DFT results

CoGe$_4$Hf$_4$Ni$_3$ in I$\bar{4}$2m, tetragonal; GAM; computed band gap E$_g$: 0.00 eV
Co2Pt4AuCu in P4mm, +3% biaxial strain in the (110) plane, other dimensions held; HSE06; computed band gap E$_g$: 0.00 eV